Within DFT (PBEsol), Li3Pd4Al [#229] is found to have a formation energy of -0.62 eV/atom.
Within r2SCAN meta-GGA, DyGaSn [P63/mmc] is found to have a formation energy of -0.54 eV/atom.
ordered BeSe0.8S0.2 [#115] was studied in r2SCAN+rVV10, where its formation energy equals -0.99 eV/atom.
Mg3Zn3Mn2Mo7ON14 [#156] was studied in r2SCAN meta-GGA, where its formation energy equals -0.81 eV/atom.
Within r2SCAN meta-GGA, LiInPb2 [P4/mmm] is found to have a formation energy of -0.15 eV/atom.
Within r2SCAN+rVV10, CuGaOS [P21/c] is found to have a formation energy of -1.07 eV/atom.
Within r2SCAN+rVV10, Cd2InBi5 [Cm] is found to have a formation energy of 0.10 eV/atom.
Within r2SCAN+rVV10, BiSbSe3S [#8] is found to have a formation energy of -0.30 eV/atom.
Within r2SCAN meta-GGA, Hf2Al4C5 [#166] is found to have a formation energy of -0.52 eV/atom.
Within r2SCAN+rVV10, Sr7Bi3O2 [#139] is found to have a formation energy of -1.72 eV/atom.
MgGeF6 [#148] was studied in r2SCAN meta-GGA, where its formation energy equals -3.14 eV/atom.
AgZnScTe3 [#160] was studied in r2SCAN meta-GGA, where its formation energy equals -0.79 eV/atom.
Within r2SCAN meta-GGA, Cu2CdSiTeSe3 [#8] is found to have a formation energy of -0.40 eV/atom.
Within r2SCAN+rVV10, AgIn3Te5 [#146] is found to have a formation energy of -0.35 eV/atom.
Within r2SCAN meta-GGA, Pd6Ga2O9 [#22] is found to have a formation energy of -0.92 eV/atom.
In4As2Se9 [P31m] was studied in r2SCAN+rVV10, where its formation energy equals -0.48 eV/atom.
Within r2SCAN meta-GGA, Zn2Be11S12 [C2/c] is found to have a formation energy of -1.11 eV/atom.
Within r2SCAN+rVV10, BiGaSe2 [#166] is found to have a formation energy of -0.39 eV/atom.
Within r2SCAN+U+rVV10, LiCuO2 [#141] is found to have a formation energy of -1.23 eV/atom.
Within r2SCAN meta-GGA, NbMoGeAs3 [#8] is found to have a formation energy of -0.38 eV/atom.
As measured, GaSb (F-43m) has a formation enthalpy of -44 kJ/mol (zincblende, 298 K). Within HSE06 hybrid DFT, GaSb is found to have a formation energy of -0.25 eV/atom.
Within r2SCAN meta-GGA, DyNiGa4 [#63] is found to have a formation energy of -0.57 eV/atom.
Within r2SCAN meta-GGA, GdYN2 [R-3m] is found to have a formation energy of -1.87 eV/atom.
OsCu5AgBe3 [#99] was studied in DFT-LDA, where its formation energy equals -0.03 eV/atom.
Within r2SCAN meta-GGA, RbLiScIn3Te6 [#160] is found to have a formation energy of -0.85 eV/atom.
Within r2SCAN meta-GGA, Ti6Ni16Ge7 [Fm-3m] is found to have a formation energy of -0.50 eV/atom.
When CaSiO3 (phase not stated) is measured, the formation enthalpy is -1634.9 kJ/mol (single crystal, 298 K). wollastonite-2M (CaSiO3) was studied in r2SCAN meta-GGA, where its formation energy equals -3.28 eV/atom.
CaIn3N4 [#215] was studied in r2SCAN+rVV10, where its formation energy equals -0.12 eV/atom.
Within r2SCAN+rVV10, Cs2Cd3Te4 [P2/c] is found to have a formation energy of -0.87 eV/atom.
When MgWO4 (P2/c) is measured, the formation enthalpy is -345.2 kcal/mol, or -2.495 eV/atom (298 K). MgWO4 [#12] was studied in r2SCAN+U, where its formation energy equals -2.57 eV/atom.
KHf2SbSe6 [#162] was studied in r2SCAN meta-GGA, where its formation energy equals -1.28 eV/atom.
Within r2SCAN meta-GGA, HfTaW3Re [#160] is found to have a formation energy of -0.13 eV/atom.